Calculated properties

formula; space group; case; theory; remark; result
Sc2Se3; -; Pb substituting for Sc in a sheet, 1 in 14; PBEsol; doubtful; ionisation energy 6.14 eV
Al2Pd5Pu; No. 12; -; LDA; -; "density of electronic states g(E) within roughly 0.4 eV on either side of the Fermi level 1.249 states/eV per atom; largest atomic spin magnetic moment 4.639 Bohr magnetons"
RhNbO4; P2/c; (001) surface, 10.2 Å film; HSE06; -; CBM depth below vacuum 5.00 eV
Ru2WSi; -; (110)-oriented film, about 8 Å thick (on the ordered crystal's own axes), with Ni for the outermost Ru; HSE06; -; workfunction 4.45 eV
D03 GaFe3; No. 225; Pb(Ga), 1 in 8; r2SCAN; -; energy of substitution 2.28 eV
Ga2Mg; -; (0001)-oriented film, about 10 Å thick, with Al for the outermost Ga; TASK; -; theoretical VBM–CBM gap 0.00 eV
Mg2Cd2HgSeTe4; Cm; -; r2SCAN; -; ΔHf -0.72 eV atom⁻¹
SnZrRa2O6; No. 225; Vac(Zr)⁰, 40-atom cell; HSE12; doubtful; theoretical largest gap near EF 4.795 eV
Zr3Ir2RhGa3; P-62m; -; HSE06; -; density of electronic states g(E) within roughly 0.2 eV on either side of the Fermi level 0.399 states/eV per atom
Pt3Nb2S8Se2; No. 164; Bi(Se), 1 in 6; r2SCAN+D3(BJ); -; density of electronic states g(E) within roughly 0.4 eV on either side of the Fermi level 0.334 states/eV per atom
HfZr4Se7Te3; P3m1; -; HSE06+D3(BJ); doubtful: the average over energy may be far from the value at the Fermi level itself, and can even change the other way; density of electronic states g(E) within roughly 0.4 eV on either side of the Fermi level 0.156 states/eV per atom
Au2RbAsS4(0 0 1) slab; No. 23; 8.6 Å film; HSE06; -; theoretical minimum direct energy gap 2.879 eV